DFT results

LDA gives a free-standing 2D crystal of molybdenum ditelluride (2L, θ = 180°, Te atop Mo) an electron affinity of 4.1 eV. PBEsol+D3 gives a sheet of SbBiSeTe2 (remark: doubtful) an electron affinity of 4.4 eV. PBE+D3(BJ) gives a free-standing 2D crystal of ordered In0.5Ga0.5Te (parallel-stacked bilayer with Te in the hollow position) (remark: doubtful) an electron affinity of 4.0 eV. HSE06@PBE gives a free-standing 2D crystal of ordered GaSe0.5S0.5 (remark: doubtful) an electron affinity of 3.3 eV. PBE+D3(BJ) gives a free-standing 2D crystal of tin(IV) sulfide (2L, θ = 180°, S atop Sn) an electron affinity of 5.3 eV. MS2 predicts that a free-standing 2D crystal of NiClBr (2L, θ = 180°, Cl atop Br) (remark: doubtful) has an electron affinity of 4.3 eV. HSE03 predicts that a sheet of TiS2 has an electron affinity of 5.6 eV. HSE03 gives a sheet of SnZnSe2 (two layers, parallel, Se over Se) (remark: doubtful) an electron affinity of 5.6 eV. GGA-PBE gives a sheet of MoSSe (two layers, parallel, Se over Mo) (remark: doubtful) an electron affinity of 5.1 eV. PBE+D3(BJ) gives a free-standing 2D crystal of gallium(II) selenide (2L, θ = 180°, Se atop Se) an electron affinity of 3.9 eV. r²SCAN+D3(BJ)+SOC gives a sheet of PtS2 an electron affinity of 4.6 eV. LDA predicts that a free-standing 2D crystal of tungsten disulphide has an electron affinity of 4.0 eV.